First-principles data

NbV₂TiO₈ (space group Cmm2, orthorhombic) | AM05 | density of states within about 0.4 eV of the Fermi energy 0.399 states/eV per atom | spin polarization around the Fermi energy 77.86 % | largest on-site spin moment 1.366 μB
LiMg14MnO16 (space group P4/mmm) | DFT (PBEsol) | density of states within about 0.4 eV of the Fermi energy 0.056 states/eV per atom | spin polarization around the Fermi energy 88.72 % | largest on-site spin moment 3.617 μB
ordered W₀.₆Mo₀.₄Si₂ (space group Fmmm, orthorhombic), ε = +4.5% along [100], all other strain components zero | DFT (PBE) | density of states within about 0.4 eV of the Fermi energy 0.131 states/eV per atom
SnSi₅Ge₅C (space group Pm, monoclinic), [100] axis strained uniaxially by -1% | r2SCAN meta-GGA | density of states within about 0.4 eV of the Fermi energy 0.088 states/eV per atom | strain energy per atom 0.850 meV/atom | uniaxial stress (+ tensile, − compressive) -1.314 GPa
TiMoN2 (space group P-6), -0.8% biaxial strain in the (0001) plane | DFT (PBEsol) | density of states within about 0.4 eV of the Fermi energy 0.291 states/eV per atom | strain energy per atom 2.659 meV/atom | average in-plane stress (σ_xx + σ_yy)/2 (tensile > 0) -5.018 GPa
CrTa₃O₈ (space group Immm, orthorhombic), in the unit cell of V₃CrO₈ | DFT-LDA | density of states within about 0.4 eV of the Fermi energy 0.267 states/eV per atom | spin polarization around the Fermi energy -46.39 % | largest on-site spin moment 2.174 μB
nickel cobalt sulfide (space group Fd3̄m, cubic), [001] axis strained uniaxially by +1.5% | DFT (PBE) | density of states within about 0.4 eV of the Fermi energy 0.543 states/eV per atom
PdIrSi2 (space group Pmm2) | DFT (PBE) | density of states within about 0.4 eV of the Fermi energy 0.293 states/eV per atom
inverse trirutile WCr₂O₆ (space group P4₂/mnm, tetragonal), non-spin-polarized | DFT (PBEsol) | density of states within about 0.4 eV of the Fermi energy 0.694 states/eV per atom | ΔE vs. ferromagnetic start 568.7 meV per Cr atom
Al₂Ag₂Co (space group R3̄m, rhombohedral), AFM, alternating (112̄0) planes | WC | density of states within about 0.4 eV of the Fermi energy 0.580 states/eV per atom | largest on-site spin moment 0.018 μB
NbSSe (space group P6̄m2, hexagonal) | DFT-LDA (remark: doubtful) | density of states within about 0.4 eV of the Fermi energy 0.697 states/eV per atom
Ru2SnSi (space group P-6m2), on the lattice of Fe2SnSi | DFT-LDA | density of states within about 0.4 eV of the Fermi energy 1.069 states/eV per atom
Al₆Cu₃IrRu₄ (space group Amm2, orthorhombic), +0.5% equibiaxial strain in (001) | r2SCAN meta-GGA | density of states within about 0.4 eV of the Fermi energy 0.456 states/eV per atom | strain energy per atom 0.753 meV/atom | average in-plane stress (σ_xx + σ_yy)/2 (tensile > 0) 1.873 GPa
Y3Ni6Si2 (space group Im-3m), -1.2% uniaxial strain along [111] | DFT (PBE) (remark: doubtful: the average over energy may be far from the value at the Fermi level itself, and can even change the other way) | density of states within about 0.4 eV of the Fermi energy 0.757 states/eV per atom
Sr3Nb2S7 (space group C2/m) | r2SCAN meta-GGA (remark: doubtful) | density of states within about 0.4 eV of the Fermi energy 0.268 states/eV per atom
Zr₂Hf₃S₅Te₅ (space group P3m1, trigonal) | DFT-LDA (remark: doubtful) | density of states within about 0.4 eV of the Fermi energy 0.234 states/eV per atom